Task: estimate the PBE0-D3(BJ)//ωB97X-D3(BJ) result for the gas-phase ion-pair formation e⁻ + Ir(EtCp)(CO) → Ir(CO)⁺ + EtCp⁻ + e⁻ (remark: not checked against measurements; a ground state's spin is unsure).
Answer: thermochemical threshold energy at 0 K 10.20 eV

Task: estimate the ωB97M-V//ωB97X-D3(BJ) result for the gas-phase dissociative ionization e⁻ + Fe(chd)(CO)2 → Fe(chd)(CO)⁺ + CO + 2 e⁻ (chd: 1,3-cyclohexadiene) (remark: not checked against measurements; a ground state's spin is unsure).
Answer: thermochemical threshold energy at 0 K 6.97 eV

Task: estimate the PBE0-D3(BJ)//ωB97X-D3(BJ) result for the process AsOF(g) + e⁻ → AsO(g) + F⁺(g) + 2e⁻ (remark: not checked against measurements).
Answer: thermochemical threshold energy at 0 K 22.16 eV

Task: estimate the PBE0-D3(BJ)//ωB97X-D3(BJ) result for the gas-phase dissociative electron attachment e⁻ + Zn(acac)2 → Zn(acac) + acac⁻ (acac: acetylacetonato) (remark: not checked against measurements).
Answer: thermochemical threshold energy at 0 K 1.50 eV

Q: What does r2SCAN-D4//ωB97X-D3(BJ) give for the dipolar dissociation (DD) channel e⁻ + TeOF₃ → O⁻ + [TeF₃]⁺ + e⁻ (gas phase) (remark: not checked against measurements)?
A: The thermochemical threshold energy at 0 K is 10.17 eV.

Q: What does r2SCAN-D4//ωB97X-D3(BJ) give for the dipolar dissociation (DD) channel e⁻ + GeHF → H⁻ + [GeF]⁺ + e⁻ (gas phase) (remark: not checked against measurements)?
A: The thermochemical threshold energy at 0 K is 9.71 eV.

Q: What does B2GP-PLYP-D3(BJ)//ωB97X-D3(BJ) give for the electron-impact fragmentation of MnI(CO)₃ gas into the anion MnI(CO)₂⁻ and the cation CO⁺ (remark: not checked against measurements; the double hybrid and the other functionals disagree; a ground state's spin is unsure)?
A: The thermochemical threshold energy at 0 K is 14.11 eV.

Q: What does B2GP-PLYP-D3(BJ)//ωB97X-D3(BJ) give for the gas-phase electron-impact reaction e + In(O₂CH) → In + O₂CH⁺ + 2e with rearrangement of the cation (remark: not checked against measurements)?
A: The thermochemical threshold energy at 0 K is 12.02 eV.

Q: What does B2GP-PLYP-D3(BJ)//ωB97X-D3(BJ) give for the gas-phase electron-impact dissociative ionization WCl₅(NCO) + e⁻ → NCO⁺ + WCl₅ + 2e⁻ (remark: not checked against measurements)?
A: The thermochemical threshold energy at 0 K is 14.69 eV.

Q: What does B2GP-PLYP-D3(BJ)//ωB97X-D3(BJ) give for the gas-phase dissociative ionization e⁻ + SeH(CF3) → SeH + CF3⁺ + 2 e⁻ (remark: not checked against measurements)?
A: The thermochemical threshold energy at 0 K is 11.69 eV.

Q: What does CCSD(T)//ωB97X-D3(BJ) give for the gas-phase dissociative ionization e⁻ + RuMe → Ru + CH3⁺ + 2 e⁻ (remark: not checked against measurements; an atom's spin-orbit lowering may be too small)?
A: The thermochemical threshold energy at 0 K is 12.04 eV.

Q: What does ωB97M-V//ωB97X-D3(BJ) give for the gas-phase electron-impact dissociative ionization W(OH)₃ + e⁻ → OH⁺ + W(OH)₂ + 2e⁻ (remark: not checked against measurements; a ground state's spin is unsure)?
A: The thermochemical threshold energy at 0 K is 17.06 eV.

Task: estimate the CCSD(T)//ωB97X-D3(BJ) result for the gas-phase dissociative electron attachment e⁻ + GeMe(NH2)3 → GeMe(NH2)2⁻ + NH2 (remark: not checked against measurements).
Answer: thermochemical threshold energy at 0 K 2.41 eV

Task: estimate the B2GP-PLYP-D3(BJ)//ωB97X-D3(BJ) result for the gas-phase dissociative ionization e⁻ + BCl2(NEtMe) → BCl(NEtMe)⁺ + Cl + 2 e⁻ (remark: not checked against measurements).
Answer: thermochemical threshold energy at 0 K 11.29 eV

Task: estimate the PBE0-D3(BJ)//ωB97X-D3(BJ) result for the reaction ReO₂(OH)(g) + e⁻ → ReO₂(g) + OH⁻(g) (remark: not checked against measurements).
Answer: thermochemical threshold energy at 0 K 3.47 eV

Task: estimate the B2GP-PLYP-D3(BJ)//ωB97X-D3(BJ) result for the gas-phase electron-impact reaction e + Ir(SiH₃)(CO) → Ir(SiH₃)⁺ + CO + 2e with rearrangement of the cation (remark: not checked against measurements).
Answer: thermochemical threshold energy at 0 K 9.83 eV

Q: What does r2SCAN-D4//ωB97X-D3(BJ) give for the gas-phase dissociative electron attachment e⁻ + InCl(OH)2 → In(OH)2 + Cl⁻ (remark: not checked against measurements)?
A: The thermochemical threshold energy at 0 K is 0.10 eV.

Q: What does ωB97M-V//ωB97X-D3(BJ) give for dissociative electron ionisation of an isolated ZrF₂(OH)₂ molecule into ZrF(OH)₂⁺, atomic fluorine and 2 outgoing electrons (remark: not checked against measurements)?
A: The thermochemical threshold energy at 0 K is 13.50 eV.

Q: What does B2GP-PLYP-D3(BJ)//ωB97X-D3(BJ) give for the gas-phase dissociative ionization e⁻ + MoCl(PMe3)2 → Mo(PMe3)2 + Cl⁺ + 2 e⁻ (remark: not checked against measurements)?
A: The thermochemical threshold energy at 0 K is 17.94 eV.

Task: estimate the ωB97M-V//ωB97X-D3(BJ) result for the gas-phase dissociative ionization e⁻ + ZrCp(NMe2) → ZrCp + NMe2⁺ + 2 e⁻ (remark: not checked against measurements; a ground state's spin is unsure; the ion is taken intact, though it has a lower isomer).
Answer: thermochemical threshold energy at 0 K 12.63 eV

Task: estimate the ωB97M-V//ωB97X-D3(BJ) result for the process AlCl(SH)(g) + e⁻ → Al(SH)(g) + Cl⁺(g) + 2e⁻ (remark: not checked against measurements).
Answer: thermochemical threshold energy at 0 K 16.15 eV

Q: What does B2GP-PLYP-D3(BJ)//ωB97X-D3(BJ) give for the gas-phase dissociative electron attachment e⁻ + PMe2(iPr) → PMe2⁻ + iPr (remark: not checked against measurements)?
A: The thermochemical threshold energy at 0 K is 2.32 eV.

Q: What does r2SCAN-D4//ωB97X-D3(BJ) give for dissociative electron ionisation of an isolated C₃H₆ molecule into CH₃CCH₂⁺, atomic hydrogen and 2 outgoing electrons (parent molecule: propene)?
A: The thermochemical threshold energy at 0 K is 11.84 eV.

Q: What does PBE0-D3(BJ)//ωB97X-D3(BJ) give for the gas-phase ion-pair formation e⁻ + ReO2(NMe2) → ReO2⁻ + NMe2⁺ + e⁻ (remark: not checked against measurements; a ground state's spin is unsure; the ion is taken intact, though it has a lower isomer)?
A: The thermochemical threshold energy at 0 K is 10.65 eV.

Task: estimate the B2GP-PLYP-D3(BJ)//ωB97X-D3(BJ) result for the gas-phase dissociative ionization e⁻ + mmp → CH3OCH2C(O)CH3 + CH3⁺ + 2 e⁻ (parent molecule: 1-methoxy-2-methyl-2-propoxyl radical) (remark: not checked against measurements).
Answer: thermochemical threshold energy at 0 K 9.85 eV

Task: estimate the PBE0-D3(BJ)//ωB97X-D3(BJ) result for the gas-phase dissociative electron attachment e⁻ + ScMe3 → ScMe2⁻ + CH3 (remark: not checked against measurements).
Answer: thermochemical threshold energy at 0 K 2.14 eV

Q: What does ωB97M-V//ωB97X-D3(BJ) give for the gas-phase dissociative electron attachment e⁻ + Hdmap → (CH3)2NCH2CHCH3⁻ + OH (parent molecule: 1-dimethylamino-2-propanol) (remark: not checked against measurements)?
A: The thermochemical threshold energy at 0 K is 4.05 eV.

Task: estimate the ωB97M-V//ωB97X-D3(BJ) result for the electron-attachment-induced cleavage of vapor-phase SiF₂Br₂ into neutral SiF₂Br and the atomic bromine anion (remark: not checked against measurements).
Answer: thermochemical threshold energy at 0 K 0.85 eV

Task: estimate the PBE0-D3(BJ)//ωB97X-D3(BJ) result for dissociative electron ionisation of an isolated GeCl₃(O₂CH) molecule into GeCl₂(O₂CH)⁺, atomic chlorine and 2 outgoing electrons (remark: not checked against measurements).
Answer: thermochemical threshold energy at 0 K 11.34 eV

Task: estimate the r2SCAN-D4//ωB97X-D3(BJ) result for the S⁺ + Sb + 2e⁻ channel in the electron ionization of gas-phase SbS (remark: not checked against measurements).
Answer: thermochemical threshold energy at 0 K 14.09 eV

Task: estimate the ωB97M-V//ωB97X-D3(BJ) result for the gas-phase dissociative electron attachment e⁻ + Mo(allyl)(CO)2 → Mo(CO)2 + allyl⁻ (remark: not checked against measurements; a ground state's spin is unsure).
Answer: thermochemical threshold energy at 0 K 2.50 eV

Task: estimate the CCSD(T)//ωB97X-D3(BJ) result for the gas-phase dissociative electron attachment e⁻ + In(NH2) → In⁻ + NH2 (remark: not checked against measurements; an atom's spin-orbit lowering may be too small).
Answer: thermochemical threshold energy at 0 K 2.75 eV